First-principles data

Crystal & Symmetry & Method & Result \\
\hline
YMn2GaC & Cmcm & DFT (r2SCAN) & worst-axis resistivity scaling figure of merit ρ$_0$ × λ 70.5 ×10⁻¹⁶ Ω m² \\
NiPd$_3$Si$_4$ & P2$_1$/m & DFT (r2SCAN) & worst-axis resistivity scaling figure of merit ρ$_0$ × λ 19.3 ×10⁻¹⁶ Ω m² \\
CuZn$_2$Ga$_8$ & C2/m & DFT (r2SCAN) & worst-axis resistivity scaling figure of merit ρ$_0$ × λ 20.0 ×10⁻¹⁶ Ω m² \\
CaNiP2 & I-4m2 & DFT (r2SCAN) & worst-axis resistivity scaling figure of merit ρ$_0$ × λ 13.3 ×10⁻¹⁶ Ω m² \\
Nb5P4 & I4/m & DFT (r2SCAN) & worst-axis resistivity scaling figure of merit ρ$_0$ × λ 42.0 ×10⁻¹⁶ Ω m² \\
La$_2$ScSb$_2$ & P4/mbm & r2SCAN+rVV10 & worst-axis resistivity scaling figure of merit ρ$_0$ × λ 40.3 ×10⁻¹⁶ Ω m²; charge-current spin polarization P$_j$ 18 % \\
CaAg$_2$Al & R$\bar{3}$m & DFT (r2SCAN) & worst-axis resistivity scaling figure of merit ρ$_0$ × λ 17.5 ×10⁻¹⁶ Ω m² \\
Ba$_2$CaCu$_2$ & P4/mbm & DFT (r2SCAN) & worst-axis resistivity scaling figure of merit ρ$_0$ × λ 33.5 ×10⁻¹⁶ Ω m² \\